{"formula": "MnNb₂S₄Se₂", "sg": "P3m1", "case": "treated as non-magnetic", "xc": "rev-vdW-DF2", "electronic density of states near the Fermi level (within about 0.4 eV) [states/eV per atom]": 0.791}
{"formula": "Nb₃Si₅C₆Ge₂", "sg": "P3m1", "xc": "r2SCAN-L", "electronic density of states near the Fermi level (within about 0.4 eV) [states/eV per atom]": 0.337}
{"formula": "Mg₆Zr₃Sc₅", "sg": "Amm2", "case": "Amm2 ordered phase, 50% dissimilar pairs", "xc": "DFT (PBEsol)", "electronic density of states near the Fermi level (within about 0.4 eV) [states/eV per atom]": 0.863, "total energy minus that of the Amm2 configuration in which 62% of pairs are unlike [meV/atom]": -1.657}
{"formula": "Hf₂CrSi₂", "sg": "C2/m", "case": "ferromagnetic", "xc": "r2SCAN+rVV10", "electronic density of states near the Fermi level (within about 0.4 eV) [states/eV per atom]": 0.521, "near-EF spin polarization [%]": -1.49, "largest single-site spin moment (m_max) [μ_B]": 1.973}
{"formula": "In₈Ge₃", "sg": "C2/m", "case": "(001)-plane biaxial strain: +3.6%, cell clamped out of plane", "xc": "DFT (PBEsol)", "remark": "doubtful", "electronic density of states near the Fermi level (within about 0.4 eV) [states/eV per atom]": 0.481, "strain-induced change in total energy [meV/atom]": 19.70}
{"formula": "Rh4CuZnGa2", "sg": "P4/mmm", "case": "P4/mmm order with 33% unlike pairs", "xc": "DFT (PBEsol)", "electronic density of states near the Fermi level (within about 0.4 eV) [states/eV per atom]": 0.676, "total energy minus that of the P4/mmm configuration in which 100% of pairs are unlike [meV/atom]": 24.72}
{"formula": "LaCuN₃", "sg": "R-3m", "xc": "DFT (PBEsol)", "electronic density of states near the Fermi level (within about 0.4 eV) [states/eV per atom]": 0.710}
{"formula": "Fe10CoPd", "sg": "P-1", "xc": "HISS", "electronic density of states near the Fermi level (within about 0.4 eV) [states/eV per atom]": 0.275, "near-EF spin polarization [%]": -27.21, "largest single-site spin moment (m_max) [μ_B]": 3.175}
{"formula": "FeGa2Al6", "sg": "P-62m", "case": "spins up-up-down", "xc": "DFT-LDA", "electronic density of states near the Fermi level (within about 0.4 eV) [states/eV per atom]": 0.354, "near-EF spin polarization [%]": -0.17, "largest single-site spin moment (m_max) [μ_B]": 0.374}
{"formula": "Pt₅NiAl₆", "sg": "Cmmm", "xc": "r2SCAN meta-GGA", "electronic density of states near the Fermi level (within about 0.4 eV) [states/eV per atom]": 0.339}
{"formula": "Ca5Li2", "sg": "C2/c", "xc": "N12", "electronic density of states near the Fermi level (within about 0.4 eV) [states/eV per atom]": 1.084}
{"formula": "Hf4GaO8", "sg": "F-43m", "case": "-1% biaxial strain in the (001) plane", "xc": "BLYP", "electronic density of states near the Fermi level (within about 0.4 eV) [states/eV per atom]": 0.230}
{"formula": "TiCo₆Si₅", "sg": "Cmmm", "case": "at a pressure of 3 GPa", "xc": "DFT (PBEsol)", "electronic density of states near the Fermi level (within about 0.4 eV) [states/eV per atom]": 0.754, "largest single-site spin moment (m_max) [μ_B]": 0.000}
{"formula": "LiSmS₂", "sg": "Fd-3m", "xc": "DFT (PBEsol)", "electronic density of states near the Fermi level (within about 0.4 eV) [states/eV per atom]": 1.872, "near-EF spin polarization [%]": 99.70, "largest single-site spin moment (m_max) [μ_B]": 5.213, "total-energy difference E − E(ordered R-3m) [meV/atom]": 14.06}
{"formula": "SrMnRhAs2", "sg": "F222", "xc": "r2SCAN meta-GGA", "electronic density of states near the Fermi level (within about 0.4 eV) [states/eV per atom]": 0.442, "largest single-site spin moment (m_max) [μ_B]": 3.273}
{"formula": "MnFe₂Ni₈", "sg": "C2/m", "case": "[100] axis strained uniaxially by +3.6%", "xc": "r2SCAN meta-GGA", "electronic density of states near the Fermi level (within about 0.4 eV) [states/eV per atom]": 0.759, "near-EF spin polarization [%]": -60.87, "largest single-site spin moment (m_max) [μ_B]": 3.576}